Task: estimate the GGA-PBEsol result for Cu2AlBSe4 (I-4) (+3% uniaxial strain along [001]).
Answer: strain energy Es 3.777 meV atom⁻¹ and axial stress under uniaxial loading (tensile positive) 2.216 GPa

Task: estimate the HISS+SOC result for Nb4Ti3Mo2 (P-3m1).
Answer: theoretical band gap Eg 0.00 eV

Task: estimate the PET-OMat-S (machine-learned potential) result for LaCuAl (Imm2).
Answer: shear modulus (VRH average) 17.26 GPa, VRH-averaged elastic modulus E 45.97 GPa, highest phonon frequency at q = 0 for the cell used in the calculation 260.2 cm^-1, VRH Poisson's ratio 0.332, vL (polycrystal) 3.433 km/s and transverse elastic wave velocity in the polycrystal 1.723 km/s

Task: estimate the PET-OMAD-S (machine-learned potential) result for In2B3P3As2 (R3m).
Answer: heat of formation 0.06 eV per atom

Task: estimate the MACE-MPA-0 (machine-learned potential) result for Mg2SeTe (I-42d) (+1.2% biaxial strain in the (001) plane).
Answer: strain energy Es 1.102 meV atom⁻¹ and mean in-plane normal stress in the tension-positive convention 0.479 GPa

Task: estimate the HSE06 result for HfFeIrIn (F-43m) (-2.4% biaxial strain in the (110) plane).
Answer: strain energy Es 26.16 meV atom⁻¹ and mean in-plane normal stress in the tension-positive convention -11.49 GPa

Q: What does r²SCAN give for BaCa2Br6 (P-31m)?
A: The softest optical mode frequency at q = 0 (negative if unstable) is 24.42 cm^-1.

Task: estimate the HSE06 result for CuGePO (R3m).
Answer: electron band mass 0.25 m_0